First-principles data

[rev-vdW-DF2 on r²SCAN+rVV10 geometries] Pd adatom on monolayer 1H-MoS2 (free-standing, one S vacancy in the upper face) under 2% biaxial tension (remark: the same calculation in r2SCAN+rVV10 missed its lab check): adsorption energy at the most stable site, relative to the isolated atom (positive = bound) = 4.34 eV, energy at the penetration transition state, referenced to the free atom = 0.69 eV, lowest-energy-site energy with respect to an adatom on the pristine monolayer = -1.87 eV, energy relative to an adatom on the pristine sheet at the transition state for passing through = 3.15 eV
[r²SCAN] molybdenum (Im-3m, #229), interstitial N paired with Al substituting for Mo, 108-site supercell, 3.53 Å apart, sharing 2 host neighbours, N beside 6 Mo (remark: not checked against measurements; the interaction reaches far, so further shells and periodic images may matter): binding energy (positive for attraction) = 0.164 eV
[r²SCAN+rVV10] one Li atom on suspended graphene with a C mono-vacancy under 6% tensile biaxial strain (remark: this method missed its lab check): adsorption energy at the most stable site, relative to the isolated atom (positive = bound) = 3.34 eV, energy at the penetration transition state, referenced to the free atom = -2.19 eV, most favorable site energy measured from bulk lithium = -1.72 eV, ETS for penetration vs. bulk Li = -0.57 eV, lowest-energy-site energy with respect to an adatom on the pristine monolayer = -1.41 eV, energy relative to an adatom on the pristine sheet at the transition state for passing through = -0.26 eV
[r²SCAN+rVV10] single Cu atom on freestanding monolayer h-BN with one B vacancy (remark: this method missed its lab check): adsorption energy at the most stable site, relative to the isolated atom (positive = bound) = 6.58 eV, energy at the penetration transition state, referenced to the free atom = -5.93 eV, most favorable site energy measured from bulk copper = -2.45 eV, ETS for penetration vs. bulk Cu = -1.79 eV, lowest-energy-site energy with respect to an adatom on the pristine monolayer = -6.00 eV, energy relative to an adatom on the pristine sheet at the transition state for passing through = -5.35 eV
[PBEsol on rescaled r²SCAN geometries] aluminum (Fm-3m, #225), substitutional Mn-Mn pair on Al sites, 108-site supercell, 2.86 Å apart, on lattice sites 2.82 Å apart, sharing 4 host neighbours, parallel moments (remark: the same calculation in r2SCAN missed its lab check on indium's pairs in Cu and Ag; takes r2SCAN's k-mesh correction, which is too large for this functional; may not be converged with the k-mesh): binding energy (positive for attraction) = -0.029 eV
[rev-vdW-DF2 on r²SCAN+rVV10 geometries] Zr adatom on free-standing graphene with a hexavacancy (one six-membered ring missing) whose 6 rim atoms are replaced by O (remark: the same calculation in r2SCAN+rVV10 missed its lab check; a lower state that displaces an atom of the sheet isn't counted): adsorption energy at the most stable site, relative to the isolated atom (positive = bound) = 5.38 eV, lowest-energy-site energy with respect to an adatom on the pristine monolayer = -3.23 eV
[rev-vdW-DF2 on r²SCAN+rVV10 geometries] one Y atom on free-standing graphene with a divacancy (remark: the same calculation in r2SCAN+rVV10 missed its lab check): adsorption energy at the most stable site, relative to the isolated atom (positive = bound) = 5.21 eV, energy at the penetration transition state, referenced to the free atom = -2.96 eV, lowest-energy-site energy with respect to an adatom on the pristine monolayer = -3.51 eV, energy relative to an adatom on the pristine sheet at the transition state for passing through = -1.27 eV
[rev-vdW-DF2] single Y atom on free-standing monolayer 1H-TaS2 with a single Ta vacancy (remark: the same calculation in r2SCAN+rVV10 missed its lab check): adsorption energy at the most stable site, relative to the isolated atom (positive = bound) = 9.75 eV, energy at the penetration transition state, referenced to the free atom = -7.91 eV, most favorable site energy measured from bulk yttrium = -5.52 eV, ETS for penetration vs. bulk Y = -3.68 eV, lowest-energy-site energy with respect to an adatom on the pristine monolayer = -3.09 eV, energy relative to an adatom on the pristine sheet at the transition state for passing through = -1.25 eV
[RPBE on r²SCAN+rVV10 geometries] one W atom on a perfect, vacancy-free 1T-TiS2 ML sheet (freestanding) (remark: the same calculation in r2SCAN+rVV10 missed its lab check; a lower state that displaces an atom of the sheet isn't counted): adsorption energy at the most stable site, relative to the isolated atom (positive = bound) = 5.06 eV
[HSE06+rVV10 on r²SCAN+rVV10 geometries] W single atom + V_S(top) + V_S(bottom), nearest pair, in free-standing 1T-SnS2 monolayer (remark: the same calculation in r2SCAN+rVV10 missed its lab check; a lower state that displaces an atom of the sheet isn't counted): adsorption energy at the most stable site, relative to the isolated atom (positive = bound) = 6.63 eV, lowest-energy-site energy with respect to an adatom on the pristine monolayer = -2.04 eV
[rev-vdW-DF2] one Na atom on free-standing monolayer 1H-TaS2 with one Ta vacancy (remark: the same calculation in r2SCAN+rVV10 missed its lab check): adsorption energy at the most stable site, relative to the isolated atom (positive = bound) = 3.09 eV, energy at the penetration transition state, referenced to the free atom = -2.31 eV, most favorable site energy measured from bulk sodium = -2.07 eV, ETS for penetration vs. bulk Na = -1.30 eV, lowest-energy-site energy with respect to an adatom on the pristine monolayer = -0.07 eV, energy relative to an adatom on the pristine sheet at the transition state for passing through = 0.70 eV
[r²SCAN+rVV10] Ni on free-standing 1L h-BN with a single-ring hexavacancy (remark: this method missed its lab check): adsorption energy at the most stable site, relative to the isolated atom (positive = bound) = 5.04 eV, most favorable site energy measured from bulk nickel = -0.19 eV, lowest-energy-site energy with respect to an adatom on the pristine monolayer = -4.38 eV
[r²SCAN+rVV10] Cu adatom on a free-standing InSe monolayer containing a single top-layer Se vacancy (remark: this method missed its lab check): adsorption energy at the most stable site, relative to the isolated atom (positive = bound) = 3.11 eV, energy at the penetration transition state, referenced to the free atom = -1.94 eV, most favorable site energy measured from bulk copper = 1.03 eV, ETS for penetration vs. bulk Cu = 2.19 eV, lowest-energy-site energy with respect to an adatom on the pristine monolayer = -1.54 eV, energy relative to an adatom on the pristine sheet at the transition state for passing through = -0.37 eV
[HSE06+rVV10 on r²SCAN+rVV10 geometries] one Ni atom on a perfect, vacancy-free 1T-HfS2 ML sheet (freestanding) (remark: the same calculation in r2SCAN+rVV10 missed its lab check): adsorption energy at the most stable site, relative to the isolated atom (positive = bound) = 3.34 eV, energy at the penetration transition state, referenced to the free atom = -0.71 eV
[HSE06+rVV10 on r²SCAN+rVV10 geometries] one Al atom on free-standing pristine monolayer MoS2 in the 1H phase, under 6% biaxial tension (remark: the same calculation in r2SCAN+rVV10 missed its lab check): adsorption energy at the most stable site, relative to the isolated atom (positive = bound) = 2.75 eV, energy at the penetration transition state, referenced to the free atom = -1.89 eV
[rev-vdW-DF2 on r²SCAN+rVV10 geometries] one Pt atom on suspended graphene bearing a triple-vacancy defect (remark: the same calculation in r2SCAN+rVV10 missed its lab check): adsorption energy at the most stable site, relative to the isolated atom (positive = bound) = 8.42 eV, lowest-energy-site energy with respect to an adatom on the pristine monolayer = -6.57 eV